Computed values

At the r²SCAN level, IrGd2O6 (P2_12_12_1) shows a Gd-projected spin moment magnitude from a calculation with spin-orbit coupling of 6.82 μB and an Ir-projected spin moment magnitude from a calculation with spin-orbit coupling of 1.03 μB.

At the r2SCAN+rVV10 level, Hg2CuCs3Cl9 (P-3m1) shows a Cu-projected spin moment magnitude from a calculation with spin-orbit coupling of 0.48 μB.

At the r2SCAN+rVV10 level, K3La3PaS8 (R-3m) shows a Pa-projected spin moment magnitude from a calculation with spin-orbit coupling of 0.81 μB and a net μ_spin (SOC) of 0.93 μB per formula unit.

According to r²SCAN, AmCe3O8 (R-3m) has an Am-projected spin moment magnitude from a calculation with spin-orbit coupling of 4.59 μB and a net μ_spin (SOC) of 4.83 μB per formula unit.

At the r²SCAN level, SnFeCu6S8 (F-43m) shows a Cu-projected spin moment magnitude from a calculation with spin-orbit coupling of 0.17 μB, a Fe-projected spin moment magnitude from a calculation with spin-orbit coupling of 3.32 μB and a net μ_spin (SOC) of 2.03 μB per formula unit.

At the r²SCAN level, TaMn3Li4S8 (R-3m) shows a Mn-projected spin moment magnitude from a calculation with spin-orbit coupling of 4.09 μB and a net μ_spin (SOC) of 4.61 μB per formula unit.

At the r2SCAN+rVV10 level, Mo2CrTe2Se4 (Pc) shows a Cr-projected spin moment magnitude from a calculation with spin-orbit coupling of 2.84 μB.

At the r2SCAN+U level, CrZnBi2O6 (P1) shows a Cr-projected spin moment magnitude from a calculation with spin-orbit coupling of 1.65 μB and a net μ_spin (SOC) of 1.99 μB per formula unit.

At the r²SCAN level, AgPt9V2 (P4/mmm) shows a V-projected spin moment magnitude from a calculation with spin-orbit coupling of 1.26 μB.

At the r²SCAN level, OsCd2Na2O6 (C2/m) shows an Os-projected spin moment magnitude from a calculation with spin-orbit coupling of 0.79 μB.

According to r²SCAN, EuHf(AsO4)2 (C2) has a Eu-projected spin moment magnitude from a calculation with spin-orbit coupling of 6.74 μB.

According to r²SCAN, NpCs2O2F4 (C2/m) has a Np-projected spin moment magnitude from a calculation with spin-orbit coupling of 0.75 μB and a net μ_spin (SOC) of 0.94 μB per formula unit.

At the r2SCAN+U level, MnAg2TeO6 (R3) shows a Mn-projected spin moment magnitude from a calculation with spin-orbit coupling of 2.69 μB and a net μ_spin (SOC) of 3.00 μB per formula unit.

According to r2SCAN+rVV10, CsBeTiTe3 (P21/m) has a Ti-projected spin moment magnitude from a calculation with spin-orbit coupling of 0.91 μB and a net μ_spin (SOC) of 1.00 μB per formula unit.

At the r2SCAN+U+rVV10 level, Ca2YbCu2O4Br2 (I4/mmm) shows an Yb-projected spin moment magnitude from a calculation with spin-orbit coupling of 0.55 μB and a Cu-projected spin moment magnitude from a calculation with spin-orbit coupling of 0.34 μB.

At the r2SCAN+U level, CsUCl5 (C2/c) shows a U-projected spin moment magnitude from a calculation with spin-orbit coupling of 1.73 μB.

According to r2SCAN+rVV10, Pa2Li3KSe6 (C2/m) has a Pa-projected spin moment magnitude from a calculation with spin-orbit coupling of 0.85 μB.

At the r²SCAN level, Bi2CrTi4 (I4/mcm) shows a Ti-projected spin moment magnitude from a calculation with spin-orbit coupling of 0.28 μB, a Cr-projected spin moment magnitude from a calculation with spin-orbit coupling of 1.17 μB and a net μ_spin (SOC) of 0.27 μB per formula unit.

According to r²SCAN, NaCa2HgF8 (Pmmm) has a Hg-projected spin moment magnitude from a calculation with spin-orbit coupling of 0.28 μB.

At the r2SCAN+U level, Ca3BiMn4O12 (Pm) shows a Mn-projected spin moment magnitude from a calculation with spin-orbit coupling of 2.90 μB and a net μ_spin (SOC) of 12.99 μB per formula unit.

According to r2SCAN+U, K2TlNiF6 (R-3) has a Ni-projected spin moment magnitude from a calculation with spin-orbit coupling of 1.71 μB.

According to r²SCAN, NiTi3Hf3Sb2 (P-62m) has a Ni-projected spin moment magnitude from a calculation with spin-orbit coupling of 0.15 μB.

According to r2SCAN+U, UBrF2 (Cmcm) has a U-projected spin moment magnitude from a calculation with spin-orbit coupling of 2.47 μB and a net μ_spin (SOC) of 2.90 μB per formula unit.

At the r2SCAN+rVV10 level, AgGdRbTe3 (Cmcm) shows a Gd-projected spin moment magnitude from a calculation with spin-orbit coupling of 7.01 μB and a net μ_spin (SOC) of 6.79 μB per formula unit.